Simulation summary

formula	case	theory	remark	result
(111) face of bare iridium	ordered monolayer of the phosphonic acid C12H24F3O3P (R-PO(OH)2 → RPO3H* + ½ H2, R = 12,12,12-trifluorododecyl), surface density 3.14 molecules per nm², 1 in each cell	rev-vdW-DF2	this kind of calculation missed its lab check; such tilts were far too large	cant angle of the chains from the surface normal 54 degrees
4H-SiC	Mg–Sc defect pair (Mg_Si–Sc_Si), 4H polytype, charge +1, spin 2, on the hexagonal site of Si and the quasi-cubic site of Si, about Cs symmetry, nucleus: C with 4 Si at 1.87 to 1.90 Å, 2.8 Å from the atom with the most spin, mean of 2 alike	PBEsol on HSE06 geometries	the ground state is unsure; not a gapped ground state in this method	isotropic ¹³C hyperfine coupling constant 2.77 MHz; anisotropic ¹³C HFC A_aniso (A∥ = A_iso + 2A_aniso) 1.71 MHz; net spin within the atom's Voronoi cell 0.070 electrons
α-cristobalite SiO2(101) surface with 4.9 single silanol groups per nm²	Br atom (bonded to Ta; Br-Ta 2.48 Å; one of 4 alike) of intact adsorbed TaBr5, adsorbed at a surface density of 0.61 × 10¹⁴ per cm²	r²SCAN on r²SCAN+rVV10 geometries	-	ground-state partial charge on Br from Bader analysis -0.47 e; final-state Bader charge of Br, including the core-hole charge 0.11 e; Bader electron gain ΔN of the adsorbate in response to core ionization (overestimates the transferred charge) 0.08; initial-state Br 3d5/2 CLS range over like atoms (max − min) 0.11 eV
CH3OH adsorbed on Mo(110) precovered with 1.1 PhMe per nm²	simulation cell of 1.75 nm² in the surface plane	rev-vdW-DF2	this method missed its lab check on clean surfaces; the clean surface's cell may differ in width	ΔE_ads relative to the clean surface (positive = weaker adsorption) 0.09 eV